| crystal | symmetry | case | theory | remark | result | experimental value |
|---|---|---|---|---|---|---|
| CrNiF$_{6}$ | R$\bar{3}$ | Cl on the F site, 1 of 24 replaced | r²SCAN | - | net spin moment of the cell 0.000 μB; largest spin moment on one atom 1.848 μB | - |
| TbGa2 | P6/mmm | (11-20) surface, 4.2 Å film | PBEsol | - | net magnetic moment 2.0 μB/atom | - |
| MgZrZn$_{2}$ (110) surface | P4/mmm | 4.4 Å slab | r2SCAN+SOC | - | work function 3.5 eV | - |
| pentaniobium trisilicide (Nb$_{5}$Si$_{3}$) | Fmmm | Ge on the Si site (9-fold site), 1 of 12 replaced | PBEsol | - | substitution energy 0.6 eV | - |
| Mg$_{2}$RuH$_{4}$ | Cmcm | Rh on the Ru site, 1 of 8 replaced | HSE06 | - | calculated widest gap near the Fermi level 1.441 eV; calculated gap between filled and empty levels 0.000 eV | - |
| Mg2InPN4 | Pmn21 | - | HSE06 | - | calculated band gap 3.2 eV | - |
| ZnAlAsSe | R3m | Sb on the Se site, 1 of 7 replaced | HSE06 | doubtful: a missing or small moment may come from starting with too little spin, or none | calculated widest gap near the Fermi level 2.247 eV; net spin moment of the cell 0.000 μB; largest spin moment on one atom 0.000 μB | - |
| Sc$_{3}$Ir$_{2}$In$_{3}$ | - | (10$\bar{1}$0) slab, thickness: approx. 13 Å, indexing: ordered cell, substitution: Hf for outermost Sc | HSE06 | - | calculated band gap 0.0 eV | - |
| MgAg$_{2}$SiTe$_{4}$ | I$\bar{4}$2m | Au on the Ag site, 1 of 8 replaced | r²SCAN | - | calculated widest gap near the Fermi level 0.863 eV; calculated gap between filled and empty levels 0.863 eV | - |
| Ir$_{3}$Zn (100) surface | I4/mmm | 3.8 Å slab | PBEsol | - | density of states within about 0.2 eV of the Fermi level 0.913 states/eV per atom | - |
| CaTcF6 | Fm-3m | neutral Tc vacancy, 32-atom cell, from the pure elements | TPSS | doubtful: it includes the strain energy of another functional's geometry | formation energy 11.8 eV | - |
| HfTaSe$_{2}$Te$_{2}$ | C2/m | freestanding sheet, thickness 1 layer | r2SCAN+D3(BJ) | doubtful | density of states within about 0.2 eV of the Fermi level 0.479 states/eV per atom | - |
| TiZn$_{3}$ | P6$_{3}$/mmc | - | r²SCAN | - | density of states within about 0.2 eV of the Fermi level 0.459 states/eV per atom | - |
| Au5AgSb | P4/mmm | neutral Au-on-Ag antisite, 28-atom cell | r2SCAN+SOC | - | density of states within about 0.4 eV of the Fermi level 0.361 states/eV per atom | - |
| Zr$_{5}$TaIr$_{2}$ | P$\bar{4}$m2 | - | PET-OMat-S (machine-learned potential) | - | formation energy -0.4 eV/atom | - |
| PdSn | P6$_{3}$/mmc | - | optB88-vdW | - | density of states within about 0.2 eV of the Fermi level 0.475 states/eV per atom; mean Fermi velocity 8.045 10⁵ m/s | - |
| MgLaRh4 | F-43m | neutral Rh vacancy, 24-atom cell, from the pure elements | SCAN+rVV10 | doubtful: it includes the strain energy of another functional's geometry | formation energy 1.4 eV | - |
| BaMgAgGe2 | I-4m2 | - | PBEsol | - | volume 23 Å³/atom | - |
| Fe$_{3}$NiSi$_{4}$ | R3 | neutral Ni on the Fe site, supercell size: 32 atoms | r²SCAN | - | mean outward shift of the defect site's first shell of neighbours 0.007 Å; largest shift of a host atom 0.041 Å | - |
| Pd7ZnAs2Te2 | I4/mmm | neutral Pd vacancy (6-fold site), 24-atom cell, from the pure elements | HSE06 | doubtful: it includes the strain energy of another functional's geometry | formation energy 2.2 eV | - |
| Pd | R-3m | (0001) surface, 4.5 Å film | r²SCAN | - | work function 5.2 eV | Pd (Fm-3m): work function = 5 eV (polycrystal, outgassed and annealed at high temperature in high vacuum) |
| Ba$_{3}$Pd$_{4}$Au$_{4}$ | I$\bar{4}$2m | neutral Pd-site vacancy, supercell size: 33 atoms | PBEsol | - | mean outward shift of the defect site's first shell of neighbours -0.273 Å; largest shift of a host atom 0.717 Å | - |
| TaIr | Pmma | - | HSE03 | - | density of states within about 0.4 eV of the Fermi level 0.652 states/eV per atom | - |
| SrScHfPt$_{2}$ | I$\bar{4}$m2 | - | MACE-MPA-0 (machine-learned potential) | - | bulk modulus 80 GPa | - |